Simulation summary

crystal, system, theory, remark, ⁶⁹Ga quadrupolar coupling constant CQ [MHz], EFG asymmetry parameter η, spin-up minus spin-down electron count in the atom's Voronoi cell [electrons], site-projected net spin of s character (PAW sphere) [electrons], PAW-sphere p spin population of the atom [electrons], integrated d spin density inside the atomic PAW sphere [electrons]
GaN, "Mg_Ga-V_N complex, charge +1, spin 1/2, about Cs symmetry, nucleus: Ga with 4 N at 1.93 to 1.98 Å, 3.06 Å from the atom with the most spin, mean of 2 alike, the lower in isotropic coupling's size of 2 such", hybrid DFT (HSE06), this charge is never the stable one, 10.9, 0.51, 0.004, 0.001, 0.002, 0.001